Calculations on the reaction [C11H19O2]* + Ru(tmm)(CO)3 → [C11H19O2]Ru(tmm)(CO)2* + CO (Ru(tmm)(CO)3 = tricarbonyl(trimethylenemethane)ruthenium) at a full inhibitor layer of 2,2,6,6-tetramethyl-3,5-heptanedione (enol) (bound by Hthd + OH* → C11H19O2* + H2O; 1.4 per nm²) on OH-terminated amorphous SiO2 (4.1 OH nm⁻²) (1.45 nm² slab cell, gas phase at 10 Pa) with transition-state theory on ωB97M-V//r2SCAN+rVV10 (remark: not checked against measurements; an unconfirmed saddle; one patch of a glass that a learned potential made; the reference layer relaxed to a lower form; the slab has a lower form; with estimated vibrations) yield a log10 of the forward rate constant from the adsorbed state (s⁻¹) at 250 °C of -10.5.
With transition-state theory on optB88-vdW//r2SCAN+rVV10, we obtain for the reaction [C4H7O2]* + HfCl4 → Cl* + [C4H7O2]HfCl3 at a full inhibitor layer of butanoic acid (bound by nPrCOOH + NH2* → C4H7O2* + NH3; 4.3 per nm²) on amorphous Si3N4 with surface densities of 4.3 NH2 and 4.3 NH per nm² (1.16 nm² slab cell, gas phase at 10 Pa) (remark: not checked against measurements; a higher saddle may lie on the way; an unconfirmed saddle; its edge-sharing tetrahedra may be unusually reactive; one patch of a glass that a learned potential made; the slab has a lower form; with estimated vibrations) a log10 of the forward rate constant from the adsorbed state (s⁻¹) at 250 °C of -15.0.
Calculations on the reaction Mo(cht)(CO)3 → Mo(cht)(CO)2* + CO (Mo(cht)(CO)3 = tricarbonyl(cycloheptatriene)molybdenum) at a full inhibitor layer of acetylacetone (enol) (bound by Hacac + OH* → C5H7O2* + H2O; 3.6 per nm²) on OH-terminated amorphous Al2O3 (7.2 OH nm⁻²) (1.11 nm² slab cell, gas phase at 10 Pa) with transition-state theory on ωB97M-V//r2SCAN+rVV10 (remark: not checked against measurements; a surface atom is drawn up, over an unknown barrier; an unconfirmed saddle; one patch of a glass that a learned potential made; the slab has a lower form; with estimated vibrations) yield a log10 of the forward rate constant from the adsorbed state (s⁻¹) at 250 °C of -12.1.
Calculations on the reaction Ru(tmm)(CO)3 → C7H5O3Ru* + H* (by C-H scission; Ru(tmm)(CO)3 = tricarbonyl(trimethylenemethane)ruthenium) at a full inhibitor layer of thiophene (bound by thiophene → C4H4S*; 2.5 per nm²) on pristine Ru(0001) (1.57 nm² slab cell, gas phase at 10 Pa) with transition-state theory on optB88-vdW//r2SCAN+rVV10 (remark: not checked against measurements; with estimated vibrations) yield a log10 of the forward rate constant from the adsorbed state (s⁻¹) at 250 °C of 1.1.
Calculations on the reaction [CH2O]* + Mo(cht)(CO)3 → [CH2O]Mo(cht)(CO)2* + CO (Mo(cht)(CO)3 = tricarbonyl(cycloheptatriene)molybdenum) at a full inhibitor layer of trimethoxy(propyl)silane (bound by Si(nPr)(OMe)3 → SiC5H13O2* + CH2O* + ½ H2; 2.0 per nm²) on pristine W(110) (1.48 nm² slab cell, gas phase at 10 Pa) with transition-state theory on rev-vdW-DF2//r2SCAN+rVV10 (remark: not checked against measurements; from a constrained structure, not a true saddle; the constraint may raise the top; with estimated vibrations) yield a log10 of the forward rate constant from the adsorbed state (s⁻¹) at 250 °C of -11.8.
Calculations on the reaction HCOOH → O2CH* + H* (by O-H scission) on OH-terminated amorphous HfO2 (6.7 OH nm⁻²) (1.19 nm² slab cell, gas phase at 10 Pa) with transition-state theory on ωB97M-V//r2SCAN+rVV10 (remark: r2SCAN+rVV10 missed its lab check on sticking probabilities; one patch of a glass that a learned potential made; the saddle may be that of another motion; with estimated vibrations) yield a log10 of the forward rate constant from the adsorbed state (s⁻¹) at 250 °C of 8.7.
With transition-state theory on optB88-vdW//r2SCAN+rVV10, we obtain for the reaction O-[C4H12NSi]* + TiCl4 → O-TiCl3* + [C4H12NSi]Cl* at a full inhibitor layer of bis(dimethylamino)dimethylsilane (bound by SiMe2(NMe2)2 + H* → SiC4H12N* + C2H7N; 2.0 per nm²), less one molecule per cell, on OH-terminated amorphous TiO2 (4.1 OH nm⁻²) (1.46 nm² slab cell, gas phase at 10 Pa) (remark: not checked against measurements; one patch of a glass that a learned potential made; with estimated vibrations) a log10 of the forward rate constant from the adsorbed state (s⁻¹) at 250 °C of 3.1.
Calculations on the reaction Si-H* + MoCl5 → Si-Cl* + MoHCl4 at a full inhibitor layer of butylphosphonic acid (bound by BuPO3H2 + H* → PC4H10O3* + H2; 5.1 per nm²) on Si(100)-(2×1), with one H on each dimer atom (1.18 nm² cell, gas at 10 Pa) with transition-state theory on optB88-vdW//r2SCAN+rVV10 (remark: not checked against measurements; a surface atom is drawn up, over an unknown barrier; from a constrained structure, not a true saddle; other bonds change too; with estimated vibrations) yield a log10 of the forward rate constant from the adsorbed state (s⁻¹) at 400 °C of -8.9.
With transition-state theory on rev-vdW-DF2//r2SCAN+rVV10, we obtain for the reaction SiMe3Cl → SiC3H9* + Cl* (SiMe3Cl = chlorotrimethylsilane) on pristine Mo(110) (1.12 nm² slab cell, gas phase at 10 Pa) (remark: this method missed its lab check on sticking probabilities; with estimated vibrations) a log10 of the forward rate constant from the adsorbed state (s⁻¹) at 250 °C of 8.7.